First-principles data

According to B3LYP-D4/C-PCM with 12 explicit outer waters, [Ni(OH)(H$_{2}$O)$_{5}$]+ in aqueous media (octahedral, triplet) has a mean Ni–O(hydroxo) distance of 2.027 Å, an average Ni–O$_{w}$ bond distance of 2.129 Å, a mean H-bond count with outer waters (solute as donor) of 10.3 and an average number of hydrogen bonds accepted from outer-sphere water molecules of 6.